Simulation summary

r2SCAN ΔSCF on r2SCAN+rVV10 geometries predicts that a Si atom (bonded to 2 N and 2 C) of intact adsorbed SiMe2(NMe2)2 on a-HfO2 with F coverage of 6.7 nm⁻² (coverage = 0.84/nm2) (remark: not checked against measurements; one small patch, and a learned potential made the glass; the surface is metastable, as it has a lower form) has a XPS chemical shift of Si 2p3/2 relative to silicon bonded to 2 N and 2 C in gaseous BDMADMS of 1.55 eV, an initial-state part of the Si 2p3/2 shift (relative to Si bonded to 2 N and 2 C in gaseous SiMe2(NMe2)2) of 2.58 eV and a final-state (screening) part of the Si 2p3/2 shift (relative to Si bonded to 2 N and 2 C in gaseous SiMe2(NMe2)2) of -1.03 eV.
r2SCAN ΔSCF on r2SCAN+rVV10 geometries predicts that a Si atom (bonded to 3 H and N; one of 2 alike) of intact adsorbed trisilylamine on bare monoclinic ZrO2(-111) (coverage 0.75 per nm²) (remark: not checked against measurements; at best metastable, as a reacted form is lower) has a shift in Si 2p3/2 binding energy from that of Si bonded to 3 H and N in SiH3(NSi2H6) vapor of -1.25 eV, an initial-state Si 2p3/2 CLS vs. Si bonded to 3 H and N in gas-phase SiH3(NSi2H6) of -0.05 eV and a final-state (screening) contribution to the Si 2p3/2 core-level shift relative to Si bonded to 3 H and N in gaseous SiH3(NSi2H6) of -1.20 eV.
r2SCAN ΔSCF on r2SCAN+rVV10 geometries gives a Si atom (in SiH3; bonded to 3 H, and to O of the surface) of reacted SiH4 (split into SiH3 (on O) and H (on Ga)) on bare (010) β-Ga2O3 (coverage = 0.73/nm2) (remark: not checked against measurements; the surface is metastable, as it has a lower form; other products may be lower) a silicon 2p3/2 core-electron binding energy shift (ΔCEBE) from Si bonded to 4 H in gaseous SiH4 of 0.03 eV, a Si 2p3/2 binding-energy shift excluding final-state relaxation, relative to Si coordinated to 4 H in gaseous SiH4 of 1.49 eV and a final-state term of ΔBE(Si 2p3/2) vs. gas-phase SiH4 (reference Si bonded to 4 H) of -1.46 eV.
PBEsol ΔSCF on r2SCAN+rVV10 geometries predicts that a Si atom (in C3H9Si; bonded to 3 C, and to Si and Ti of the surface) of reacted SiMe3(OMe) (split into C3H9Si (on Si and Ti) and CH3O (on Ti)) on bare (001) surface of C54-TiSi2 (coverage = 0.64/nm2) (remark: not checked against measurements; the thin slab distorts; the surface is metastable, as it has a lower form; other products may be lower) has a core-level Si 2p3/2 binding-energy shift (relative to Si bonded to O and 3 C in gaseous SiMe3(OMe), after adding the adsorbate-free surface's work function) of -2.31 eV.
RPBE ΔSCF on r2SCAN+rVV10 geometries predicts that a Si atom (bonded to 2 H and 2 N, and to 2 Mo of the surface) of intact adsorbed SiH2(NMe2)2 on Mo(110) (clean surface) (coverage = 0.89/nm2) (remark: not checked against measurements) has a core-level Si 2p3/2 binding-energy shift (relative to Si bonded to 2 H and 2 N in gaseous SiH2(NMe2)2, after adding the adsorbate-free surface's work function) of -1.24 eV.
r2SCAN ΔSCF on r2SCAN+rVV10 geometries predicts that a Si atom (in I2Si; bonded to 2 I, and to 2 O of the surface) of the adsorbed product of the step O-H* + O-SiI3* → (O)2SiI2* + HI (earlier: SiI4 binds at O-H and loses I as HI) on amorphous SiO2 surface with OH at an areal density of 4.1 nm⁻² (coverage = 0.69/nm2) (remark: not checked against measurements; one small patch, and a learned potential made the glass; the surface is metastable, as it has a lower form; the product may have lower forms) has a silicon 2p3/2 core-electron binding energy shift (ΔCEBE) from Si bonded to 4 I in gaseous SiI4 of 0.07 eV, a Si 2p3/2 binding-energy shift excluding final-state relaxation, relative to Si coordinated to 4 I in gaseous SiI4 of -0.03 eV and a final-state term of ΔBE(Si 2p3/2) vs. gas-phase SiI4 (reference Si bonded to 4 I) of 0.10 eV.
PBEsol ΔSCF on r2SCAN+rVV10 geometries predicts that a Si atom (in Cl3Si; bonded to 3 Cl, and to Si of the surface) of the adsorbed product of the step Si-H* + SiCl4 → Si-SiCl3* + HCl on H:Si0.5Ge0.5(100)-(2×1) with both atoms of every dimer singly H-terminated (coverage = 0.82/nm2) (remark: not checked against measurements; one random arrangement of the alloy; the product may have lower forms) has a silicon 2p3/2 core-electron binding energy shift (ΔCEBE) from Si bonded to 4 Cl in gaseous SiCl4 of -3.19 eV.
r2SCAN ΔSCF on r2SCAN+rVV10 geometries predicts that a Si atom (bonded to 2 H and 2 I) of intact adsorbed SiH2I2 on pristine GaN (10-10) facet (coverage = 1.01/nm2) (remark: not checked against measurements; at best metastable, as a reacted form is lower; less sure, as electrons probably drifted into a level that the hole pulls down) has a Si 2p3/2 core-level shift (CLS) referenced to Si with 2 H and 2 I neighbors in the free SiH2I2 molecule of -0.49 eV and a final-state contribution to the Si 2p3/2 core-level shift relative to Si bonded to 2 H and 2 I in gas-phase SiH2I2 of -1.53 eV.